DFT results

* hexagonal CrW<sub>3</sub>S<sub>8</sub> (P-6m2, no. 187): r²SCAN+rVV10 magnitude of m<sub>s</sub>(Cr) with SOC 1.70 μB
* monoclinic Sr<sub>2</sub>PaNpS<sub>6</sub> (P2<sub>1</sub>/c, no. 14): r²SCAN+rVV10 magnitude of m<sub>s</sub>(Np) with SOC 3.41 μB, total spin magnetization with SOC 3.84 μB per formula unit
* tetragonal Sc<sub>2</sub>HfPd (P4/mmm, no. 123): r2SCAN magnitude of m<sub>s</sub>(Hf) with SOC 0.34 μB
* MgRhIrO6 (P-31c): r2SCAN magnitude of m<sub>s</sub>(Rh) with SOC 0.37 μB, magnitude of m<sub>s</sub>(Ir) with SOC 0.50 μB, magnitude of m<sub>s</sub>(O) with SOC 0.18 μB, total spin magnetization with SOC 2.30 μB per formula unit
* TlBaPuCl6 (P-31c): r²SCAN+rVV10 magnitude of m<sub>s</sub>(Pu) with SOC 4.54 μB, total spin magnetization with SOC 4.85 μB per formula unit
* LuUF6 (Fm-3m): r²SCAN+U magnitude of m<sub>s</sub>(U) with SOC 2.40 μB, total spin magnetization with SOC 2.91 μB per formula unit
* monoclinic BiCrSe<sub>3</sub> (P2<sub>1</sub>/m, no. 11): r²SCAN+rVV10 magnitude of m<sub>s</sub>(Cr) with SOC 3.02 μB, total spin magnetization with SOC 2.98 μB per formula unit
* monoclinic LiCuPaS<sub>3</sub> (P2<sub>1</sub>/m, no. 11): r2SCAN magnitude of m<sub>s</sub>(Pa) with SOC 0.72 μB